DFT results

| compound | symmetry | case | theory | remark | result | experimental value |
|---|---|---|---|---|---|---|
| WPt | P4/mmm | - | optB88-vdW | - | volume 16 Å³/atom | - |
| HgCsSb | No. 194 | Te<sub>Sb</sub> defect, 1/8 substitution | PW91 | doubtful: it includes the strain energy of another functional's geometry | substitution energy -0.5 eV | - |
| Bi<sub>2</sub>Te<sub>2</sub>S | No. 166 | 2D slab, 2L | HSE06@PBE | - | electron affinity 4.4 eV | - |
| ferroelectric lithium niobate | - | - | r2SCAN | - | static dielectric constant 34 | static permittivity = 28 (single crystal, along polar axis) |